Formula	Case	Theory	Calculated smallest direct gap [eV]	measured
Ge$_{2}$HSi$_{2}$	two-dimensional structure	HSE06@PBE	1.264	-
bronze-phase titania (110)	10.7 Å slab	GGA-PBE	2.831	bulk TiO2 (anatase, I41/amd): smallest direct gap = 3.5 eV